According to HSE06, the (010) surface plane of Cd2MgS5Zn2 (space group Cm, no. 8) (5.9 Å thick film) has a theoretical minimum direct band gap of 3.287 eV.